crystal; system; method; remark; result
SiO₂/Si(001) stack; "O atom (bonded to 1 H at 1.00 Å and 1 Si at 1.59 Å with an angle of 117°; 3.3 Å from the defect's centre; 4.0 Å into the amorphous SiO2 from the interface) at a Si dangling bond (backed by three O) with added S (charge -1; 2.9 Å into the amorphous SiO2 from the interface) in a stack"; PBEsol ΔSCF on HSE06 geometries; "atoms' shifts narrowly missed their lab check; one small model of the interface"; "O 1s binding energy shift relative to the average inside the defect-free amorphous SiO₂ -1.76 eV; initial-state term of the O 1s XPS chemical shift, measured from the mean peak position within the amorphous SiO₂ layer of the model without the defect -1.55 eV; final-state contribution to the O 1s core-level shift relative to the mean line inside defect-free amorphous SiO₂ -0.21 eV"
HfO₂ (amorphous) on WSe₂ (monolayer); "O atom (bonded to 4 Hf at 2.10 to 2.40 Å; 2.5 Å from the defect's centre; 3.1 Å into the amorphous HfO2 from the interface) at an O vacancy (charge 0; 4.2 Å into the amorphous HfO2 from the interface) in a stack"; PBEsol ΔSCF on HSE06+D3(BJ) geometries; "atoms' shifts narrowly missed their lab check; one small model of the interface"; "O 1s binding energy shift relative to the average inside the defect-free amorphous HfO₂ -0.34 eV; initial-state term of the O 1s XPS chemical shift, measured from the mean peak position within the amorphous HfO₂ layer of the model without the defect -0.21 eV; final-state contribution to the O 1s core-level shift relative to the mean line inside defect-free amorphous HfO₂ -0.13 eV"
bare hexagonal La2O3(0001); "surface O atom (bonded to 3 La, and to Si of the adsorbate; 0.5 Å above the adsorbate-free surface's top heavy atom) beside reacted SiH2Cl2 (split into ClH2Si (on La and O) and Cl (on La)), coverage 0.83 per nm²"; r2SCAN ΔSCF on r2SCAN+rVV10 geometries; "its lab check passed, but had no case like this; the substrate's O line converged slowly; other products may be lower; a little less sure, as it converged slowly"; "O 1s BE shift from the substrate signal 2.37 eV; final-state contribution to the O 1s core-level shift relative to the substrate peak 0.94 eV"
amorphous In-Ga-Zn oxide (In:Ga:Zn = 2:3:1); "O atom (of a hydroxyl; neighbours Zn at 1.96 Å (which has 4 O), Zn at 2.13 Å (5 O); H at 0.970 Å; 0.97 Å from the defect) at interstitial H (charge -1; as a hydroxyl; nearest metals Zn at 2.3 Å, Zn at 2.4 Å, Ga at 2.5 Å, Ga at 2.6 Å and Zn at 2.7 Å)"; HSE06 ΔSCF on r2SCAN geometries; "a learned potential made the glass; metals trap two of the electrons, and in HSE06 such forms are almost never as stable as charge +1; without the cell's charged background, about 0.2 eV higher per unit of positive charge"; O 1s BE shift vs. mean O BE of the defect-free film 0.26 eV